Simulation summary

Crystal, Symmetry, Case, Method, Result
ZrTi2Ge, P42/n, (110) surface, r2SCAN+rVV10, E_vac − E_F 3.60 eV
InLuO3, #73, carriers: electrons, HSE06, "minimum vertical separation between the two lowest conduction bands near the CBM (HSE06, up to 5 eV) 2.58 eV"
TcV8Zr3Ca4O32, #42, -, r2SCAN, ΔH_f -2.89 eV atom⁻¹
CeBa2Li2O5, #12, -, HSE06, V/N 15.0 Å³/atom
SrAl2Sb2O7, R-3, -, HSE06, calculated minimum vertical gap between the valence and conduction bands 4.76 eV; calculated E_g (with SOC) 4.44 eV
Nb2SrBa3O9, #164, -, DD-RSH-CAM with spin-orbit coupling, calculated band gap 5.69 eV
Sc4Sb3Te, Cmmm, (201) surface, r2SCAN, E_vac − E_F 3.83 eV
CuMg4Y, #65, -, r2SCAN, ΔH_f -0.13 eV atom⁻¹
Sn3Ca2O8, #12, -, HSE06, "HSE06 Fermi surface complexity factor for electrons 1; effective mass m* of electrons along the axis of smallest mass from the HSE06 hybrid functional 0.33 m_e; m_e* (HSE06, heaviest direction) 0.45 m_e; assured electron Fermi-surface complexity factor N_v*K* at the HSE06 level 1; assured electron density-of-states effective mass (HSE06) 0.38 m_e; minimum vertical separation between the two lowest conduction bands near the CBM (HSE06, up to 5 eV) 3.42 eV"
Rh3Sb2, #187, -, r2SCAN, V/N 19.3 Å³/atom
Hf4HgN3, #194, -, r2SCAN, bulk modulus B 205 GPa
ZrBi8Lu7O32, #23, -, B3LYP, ΔH_f -2.07 eV atom⁻¹